First-principles data

r2SCAN predicts that VCuSn2 (space group P4/mmm) (remark: not the ground state; doubtful) has an elastic Debye temperature of 207.4 K.
r2SCAN gives Cs2HfF4Cl2 (space group C2/m) an elastic Debye temperature of 128.0 K.
r2SCAN+D3(BJ) predicts that In2GaAlP4 (space group P3m1) has an elastic Debye temperature of 373.6 K.
r2SCAN gives Y2RuNiGe4 (space group Amm2) an elastic Debye temperature of 253.0 K.